| compound | space group | case | theory | remark | result |
|---|---|---|---|---|---|
| β-trisilicon tetranitride | No. 176 | B_i migration, path: the lowest for long-range travel along one line, charge -1 | PBEsol | not checked against measurements | migration barrier 0.95 eV |
| Al adatom on Al-terminated D019 Al3Y(10-11) | - | lowest-energy termination, no surface reconstruction | RPBE | the same calculation in r2SCAN missed its lab check on pure metals' adatoms; this ideal face wouldn't be stable in equilibrium | migration energy along [010] 0.76 eV; migration energy Em for motion across [010] 0.76 eV |
| diffusion of the Ni vacancy along the coincidence interface of NiAl(110) with bcc Ta(110) | - | coincidence lattice with 2:3 surface cells, θ = 0°, ε(Ta) = 0.1%, 0.1% | r2SCAN | this method missed its lab check; an idealized interface; may depend on the cell's width | migration energy along [1-10] 2.18 eV; minimum migration barrier over directions, relative to the bulk value -1.36 eV; migration barrier in the easiest direction minus the bulk's, plus the segregation energy -1.35 eV |
| hexagonal lanthanum sesquioxide | No. 164 | indium–vacancy pair moving on the lanthanum sublattice, path: the lowest for long-range travel within one plane, charge -3 | PBEsol | not checked against measurements | migration barrier 1.52 eV |
| Al adatom on Al/Cu-terminated D513 Cu2Al3(10-10) | - | lowest-energy termination, no surface reconstruction | RPBE | the same calculation in r2SCAN missed its lab check on pure metals' adatoms; this ideal face wouldn't be stable in equilibrium | migration energy along [010] 0.96 eV; migration energy Em for motion across [010] 0.50 eV |
| diffusion of the Ti self-interstitial in bulk C54 TiSi2 | - | - | r2SCAN | this method missed its lab check; a path might leave an antisite behind | migration energy 1.08 eV |
| Ti2AlN | P63/mmc | Cu migration by the vacancy mechanism, on Al's site, paired with a vacancy of Al | PBEsol on r2SCAN geometries | not checked against measurements; activation energies built on it missed their lab check | migration barrier within the (001) plane 0.79 eV; maximum saddle-point energy of the dopant-moving jumps, with the lowest dopant–vacancy pair as zero 0.69 eV |
| moly disilicide | No. 139 | Na_i migration | RPBE on r2SCAN geometries | not checked against measurements | migration barrier within the (001) plane 1.92 eV; Em (3D) 2.99 eV |
| Zr4Al3 | No. 191 | zirconium-on-aluminum-site plus aluminum monovacancy pair | PBEsol | the same calculation in r2SCAN missed its lab check on diffusion in compounds | basal-plane migration energy 2.02 eV; basal-plane diffusion activation energy Q, E_f + Em, stoichiometric composition at 300 °C 4.57 eV; activation energy for basal migration, measured from the lowest-lying metastable configuration on the path 1.16 eV |
| titanium(III) nitride | No. 225 | Ni_i migration | HSE06 on r2SCAN geometries | not checked against measurements; a hybrid on so coarse a k-mesh is unreliable in a metal | Em (3D) 1.10 eV |
| Al3Sc | Pm-3m | Fe migration by the vacancy mechanism, on Al's site, paired with a vacancy of Al | PBEsol on r2SCAN geometries | not checked against measurements; activation energies built on it missed their lab check | Em (3D) 1.57 eV; maximum saddle-point energy of the dopant-moving jumps, with the lowest dopant–vacancy pair as zero 1.57 eV |
| ruthenium monoaluminide | No. 221 | vacancy-mediated migration of gold, substituting for Ru, as a complex with a vacant Ru site | optB86b-vdW on r2SCAN geometries | not checked against measurements; an upper bound; activation energies built on it missed their lab check | Em (3D) 2.36 eV; maximum saddle-point energy of the dopant-moving jumps, with the lowest dopant–vacancy pair as zero 1.92 eV |